Simulation summary

When Mn on the Ge site (MnGe) in D03 Fe3Ge (on 1 of 8 sublattice sites) is calculated with DFT-r2SCAN, the energy of substitution is 0.14 eV.
When Zn on the Ga site (ZnGa) in YPt4GaAl2 (R-3m) (on 1 of 4 sublattice sites) is calculated with DFT-r2SCAN, the near-Fermi-level density of states (DOS, window half-width ≈ 0.4 eV) is 0.250 states/eV per atom.
When the (1 0 0) surface of YPdAs (Pnma) (10.4 Å thin film) is calculated with DFT-r2SCAN, the average nearest-neighbour interatomic distance is 2.656 angstrom, the slab thickness d between the centres of the outermost atoms is 9.717 angstrom and the shortest interatomic distance d_min is 2.508 angstrom.
We ran SOGGA on an isolated sheet of Hf2Ti2SnS10 (C2/m) (2L) and found that its electron affinity χ is 5.66 eV.
We ran DFT-r2SCAN on Mn on the Fe site (MnFe) (13-fold site) in Fe4Co2SnSi (P-4m2) (on 1 of 16 sublattice sites) and found that its near-Fermi-level density of states (DOS, window half-width ≈ 0.4 eV) is 0.579 states/eV per atom, its spin polarization ratio near the Fermi energy is -33.65 %, its cell spin magnetic moment is 49.21 Bohr magnetons and its maximum atom-resolved spin moment is 3.310 Bohr magnetons.
We ran DFT-PBEsol on MnCoFe2Pt4Pd2Ni2 (Pm) and found that its cell volume per atom is 13.2 Å³ per atom.
We ran DFT (LDA) on the (1 1 0) surface of MgHfPtZn (F-43m) (6.8 Å thin film) and found that its work function Φ is 3.85 eV.
When the (1 0 0) surface of YIrSi3 (I4mm) (8.3 Å thin film) is calculated with BLYP, the work function Φ is 3.90 eV.
We ran MACE-MPA-0 (machine-learned potential) on ScTiVIr2 (I-4m2) (remark: doubtful: it relaxed to a cell whose proportions differ from the given one's by over 8%) and found that its cell volume per atom is 17.9 Å³ per atom.
When SnGeSi5C3 (Cm) is calculated with rMS-RPBEl (remark: doubtful: it includes the strain energy of another functional's geometry), the ΔH_mix relative to SnGeSi8 (Cm) and SnGeC8 (Cm) is -118.9 meV per atom.
When Pd3In (Fmmm) is calculated with LAK, the cell volume per atom is 17.4 Å³ per atom.
We ran DFT-HSE06 on Au on the vanadium site (Au_V) in MgVO3 (Cmcm) (16.7% Au doping) and found that its theoretical largest gap near E_F is 2.313 eV, its theoretical energy gap between occupied and unoccupied states is 2.313 eV, its cell spin magnetic moment is 2 Bohr magnetons and its maximum atom-resolved spin moment is 0.778 Bohr magnetons.